| formula | system | functional | remark | barrier to permeation (highest point of the easiest path through the glass, relative to the free gas) [eV] | barrier to diffusion (highest point of the easiest path through the glass, relative to the lowest site) [eV] |
|---|---|---|---|---|---|
| amorphous SiOₓ with x = 1.5 (modelled as Si44O66) | one Ar atom, at one cell's bottleneck, in a ring of 8 Si and 7 O atoms, centred 2.11 Å from the nearest atom of the undisturbed glass, closest contact Ar to O 2.58 Å | rev-vdW-DF2 on r²SCAN+rVV10 geometries | not checked against measurements; the glass is a bond-switching model | 1.23 | 1.42 |